Simulation summary

gaseous SiMeBr, name: bromo(methyl)silicon by binary-encounter-Bethe (BEB) theory on G0W0 levels//ωB97X-D3(BJ) (remark: this method missed its lab check) -> peak total electron-impact ionization cross section 11.4 Å²